SrLiBi (No. 109) was studied in mBEEF (remark: doubtful: it includes the strain energy of another functional's geometry), where its formation energy per atom equals -0.81 eV per atom.
Within SevenNet-0+D3(BJ) (machine-learned potential), YHfSbO6 (P312) is found to have a formation energy per atom of -2.85 eV per atom.